First-principles data

When the etch step (*N)SiF3 + HF(g) + HF(g) → *NH + HF(g) + SiF4(g) (HF breaking the last Si-N back bond, with a second HF as the proton's relay; once the site has reacted with 2 HF) on amorphous Si3N4 with 4.3 F and 4.3 NH per nm² (at the Si that starts bonded to F at 1.57, F at 1.57, F at 1.58 and N at 1.68 Å, whose 1.68 Å bond breaks, 1.16 nm² cell) is calculated with rev-vdW-DF2//r2SCAN+rVV10 (remark: r2SCAN+rVV10 missed its lab check on barriers; a higher saddle may lie on the way; its edge-sharing tetrahedra may be unusually reactive; one patch of a glass that a learned potential made; one site of one small amorphous model; the reference surface relaxed to a lower form; the surface is metastable, as it has a lower form), the E_TS (relative to separated reactants) is 0.03 eV and the backward barrier from the surface-bound products is 1.05 eV.
We ran ωB97M-V//ωB97X-D3(BJ) on gaseous VF5 (name: vanadium pentafluoride) and found that its proportion of F 2p character in the vertically ionised molecular orbital is 99 % and its rms radius of the hole orbital for vertical ionization is 1.4 angstrom.
When a single Ru atom adsorbed on Re(0001) is calculated with GGA-PBEsol (remark: the same calculation in r2SCAN+rVV10 missed its lab check on metal adatoms), the E_ads (vs. isolated atom, negative = bound) is -6.589 eV.
We ran DFT-LDA on a rutile TiO2 supercell (16 formula units) containing 1 oxygen vacancy and 2 Al substituting for Ti (lowest arrangement found, (001) film at +2% biaxial strain, space group Cm, the ideal rutile cell's axes a ≤ b, single domain at 0 K and fixed strain) (remark: the same calculation in r2SCAN+rVV10 missed its lab check; the rutile cell can't hold a distortion that may lower it; a very soft mode makes the permittivity uncertain normal to the film; the cell is polar, so this may be a frozen ferroelectric's response; undoped rutile TiO2 comes out much too soft) and found that its mean static relative permittivity is 353, its static ε_r perpendicular to the film surface is 610, its a-axis static dielectric constant is 224, its b-axis static dielectric constant is 224 and its total (ionic + electronic) dielectric constant in the c direction is 610.
When Pt3Bi2S2 in I213 (r2SCAN structure) is calculated with r2SCAN + Boltzmann transport with a constant mean free path (remark: this method missed its lab check; the bands' parts of the mean Hall coefficient nearly cancel, so unequal scattering could change even its sign), the 1/(e·abs(mean R_H)) at 295 K is 4.59 ×10²² cm⁻³ and the Hall mobility at 295 K divided by the mean free path in nm is 0.378 cm²/(V s).
When SiH4 adsorbed on fluorinated β-Ga2O3(010) with 2.9 terminal and 8.7 bridging F per nm² (coverage 0.73 per nm², intact) is calculated with r2SCAN+rVV10 (remark: the surface is metastable, as it has a lower form), the surface deformation energy is 0.18 eV, the energy cost of distorting the adsorbate from its free geometry to its adsorbed geometry is 0.07 eV, the interaction energy between the deformed adsorbate and the deformed surface is -0.89 eV, the nonlocal dispersion contribution to the adsorption energy is -0.17 eV, the adsorption-induced change in zero-point energy is 0.08 eV and the highest-frequency harmonic mode of the adsorbate is 2309 cm-1.
We ran PBEsol (partly with r2SCAN force constants) + T-matrix and Boltzmann transport on a Ni-for-In substitution in bixbyite In2O3 in Ia-3 (S6-symmetric In site, charge +1, no free-carrier scattering) (remark: the same calculation in r2SCAN missed its lab check on dopants that give free carriers; the defect's scattering is probably a little low; the change in the bonds probably reaches beyond the atoms calculated) and found that its phonon thermal conductivity at 300 K and a defect density of 1 × 10¹⁷ cm⁻³ is 12.8 W/mK, its phononic thermal conductivity at 300 K with 1 × 10¹⁸ defects per cubic centimeter is 12.8 W/mK, its κ_lat(300 K) at a defect concentration of 1×10¹⁹ cm⁻³ is 12.7 W/mK, its phononic thermal conductivity at 300 K with 1 × 10²⁰ defects per cubic centimeter is 11.8 W/mK and its lattice thermal conductivity at 300 K for a defect concentration of 1 × 10²¹ cm⁻³ is 8.44 W/mK.
We ran r2SCAN+rVV10 on the surface of amorphous HfO2, initially clean, with HCl adsorbed at an areal density of 2.5 nm⁻² (1.20 nm² cell) (remark: a rebuilt layer, which a real surface needn't reach; from a provisional projection; one patch of a glass that a learned potential made) and found that its pre-modification mean ICOHP of the back bonds to O that survive, at surface Hf that becomes bonded to 1 added Cl is -5.28 eV and its back-bond strength as mean ICOHP after modification, intact Hf–O bonds of surface Hf bonded to 1 added Cl is -4.67 eV.